Calculated properties

When CsGaHP$_{3}$O$_{10}$ (P2/c, #13) is calculated with r²SCAN, the mean atoms-in-molecules (AIM) basin volume for Cs is 37.2 Å3, the mean atoms-in-molecules (AIM) basin volume for Ga is 6.6 Å3, the mean atoms-in-molecules (AIM) basin volume for H is 1.1 Å3, the mean atoms-in-molecules (AIM) basin volume for P is 2.8 Å3 and the mean atoms-in-molecules (AIM) basin volume for O is 16.5 Å3. When Li3Cu4Ga2 (P-3m1) is calculated with r²SCAN, the mean atoms-in-molecules (AIM) basin volume for Li is 3.2 Å3, the mean atoms-in-molecules (AIM) basin volume for Cu is 17.0 Å3 and the mean atoms-in-molecules (AIM) basin volume for Ga is 17.6 Å3. When MnPd6Zn5 (Cmmm) is calculated with r²SCAN, the mean atoms-in-molecules (AIM) basin volume for Mn is 10.8 Å3, the mean atoms-in-molecules (AIM) basin volume for Pd is 16.9 Å3 and the mean atoms-in-molecules (AIM) basin volume for Zn is 11.4 Å3. When HfF4·3H2O (P21/c) is calculated with r2SCAN+rVV10, the mean atoms-in-molecules (AIM) basin volume for Hf is 9.2 Å3, the mean atoms-in-molecules (AIM) basin volume for O is 17.0 Å3, the mean atoms-in-molecules (AIM) basin volume for H is 1.6 Å3 and the mean atoms-in-molecules (AIM) basin volume for F is 14.0 Å3. We ran r²SCAN on Hf$_{3}$CoIn (P2$_{1}$/m, #11) and found that its mean atoms-in-molecules (AIM) basin volume for Hf is 17.8 Å3, its mean atoms-in-molecules (AIM) basin volume for Co is 19.3 Å3 and its mean atoms-in-molecules (AIM) basin volume for In is 26.4 Å3. We ran r2SCAN+rVV10 on Ga3Te3I (Pnma) and found that its mean atoms-in-molecules (AIM) basin volume for Ga is 18.4 Å3, its mean atoms-in-molecules (AIM) basin volume for Te is 41.0 Å3 and its mean atoms-in-molecules (AIM) basin volume for I is 46.9 Å3. We ran r²SCAN on K$_{4}$(H$_{3}$AsO$_{4}$)(HSO$_{4}$)$_{2}$(SO$_{4}$) (P-1, #2) and found that its mean atoms-in-molecules (AIM) basin volume for K is 19.8 Å3, its mean atoms-in-molecules (AIM) basin volume for H is 1.3 Å3, its mean atoms-in-molecules (AIM) basin volume for As is 8.0 Å3, its mean atoms-in-molecules (AIM) basin volume for S is 3.6 Å3 and its mean atoms-in-molecules (AIM) basin volume for O is 17.8 Å3. We ran r²SCAN on Eu$_{2}$ZnSi$_{2}$O$_{7}$ (P-42$_{1}$m, #113) and found that its mean atoms-in-molecules (AIM) basin volume for Eu is 18.8 Å3, its mean atoms-in-molecules (AIM) basin volume for Zn is 10.5 Å3, its mean atoms-in-molecules (AIM) basin volume for Si is 2.9 Å3 and its mean atoms-in-molecules (AIM) basin volume for O is 15.8 Å3. We ran r²SCAN on Sc$_{4}$Rh$_{3}$Al (P4/mmm, #123) and found that its mean atoms-in-molecules (AIM) basin volume for Sc is 10.6 Å3, its mean atoms-in-molecules (AIM) basin volume for Rh is 24.9 Å3 and its mean atoms-in-molecules (AIM) basin volume for Al is 21.0 Å3. When Cr$_{2}$MnCo (F-43m, #216) is calculated with r²SCAN, the mean atoms-in-molecules (AIM) basin volume for Cr is 12.0 Å3, the mean atoms-in-molecules (AIM) basin volume for Mn is 12.1 Å3 and the mean atoms-in-molecules (AIM) basin volume for Co is 13.7 Å3. When Cs$_{3}$Ce$_{3}$ThSe$_{8}$ (R-3m, #166) is calculated with r2SCAN+rVV10, the mean atoms-in-molecules (AIM) basin volume for Cs is 39.2 Å3, the mean atoms-in-molecules (AIM) basin volume for Ce is 21.7 Å3, the mean atoms-in-molecules (AIM) basin volume for Th is 22.2 Å3 and the mean atoms-in-molecules (AIM) basin volume for Se is 40.4 Å3. We ran r2SCAN+rVV10 on K4SnGeSe6 (P1) and found that its mean atoms-in-molecules (AIM) basin volume for K is 22.5 Å3, its mean atoms-in-molecules (AIM) basin volume for Sn is 21.6 Å3, its mean atoms-in-molecules (AIM) basin volume for Ge is 16.1 Å3 and its mean atoms-in-molecules (AIM) basin volume for Se is 42.1 Å3.